Computed values

We ran SevenNet-l3i5 (machine-learned potential) on V6FeAu [Pm-3, no. 200] and found that its Hill-averaged shear modulus GH is 50.62 GPa, its Young's modulus (Voigt–Reuss–Hill average) is 138.6 GPa, its elastic tensor component C11 is 234.2 GPa, its elastic tensor component C12 is 146.4 GPa, its elastic tensor component C44 is 55.68 GPa and its Poisson's ratio (Voigt–Reuss–Hill average) is 0.369.
When MoCoGe [P-62m, no. 189] is calculated with PET-OMat-S (machine-learned potential), the Hill-averaged shear modulus GH is 87.09 GPa, the Young's modulus (Voigt–Reuss–Hill average) is 228.7 GPa, the elastic tensor component C11 is 310.5 GPa, the elastic tensor component C12 is 127.8 GPa, the elastic tensor component C13 is 166.3 GPa and the elastic tensor component C33 is 290.9 GPa.
We ran MEAM (force field) on MnCo3 [R-3m, no. 166] ((0001) plane strained biaxially by -0.5%) and found that its average volume per atom is 11 Å³ per atom.
When MgPdO2 [Pmna, no. 53] is calculated with DFT-PBE, the polycrystalline shear wave velocity is 2.534 km/s and the θD^el is 368.0 K.
We ran DFT-PBE on MgGePBi [R3m, no. 160] ([1-100] axis strained by +1.6%, remaining dimensions unchanged) and found that its mean magnitude of the group velocity on the Fermi surface is 8.308 10⁵ m/s, its ΔE vs. the undeformed cell is -82.54 meV per atom and its uniaxial stress σ (positive in tension) is 2.326 GPa.
We ran revPBE on a 2D sheet of WS2 (tungsten disulphide) (biaxially strained in plane by +2%) and found that its lowest optical-branch frequency at the BZ center (negative for an imaginary mode) is 277.6 cm-1.
We ran PBE+D3(BJ) on WMoS2Se2 [P-6m2, no. 187] ((0001) plane strained biaxially by -4.5%) and found that its strain perpendicular to the (0001) plane is 1.713 %.
We ran PBE+D3 on MgZnO2 [R-3m, no. 166] (+1.2% strain applied along the [0001] axis) and found that its electron band mass is 0.26 m0.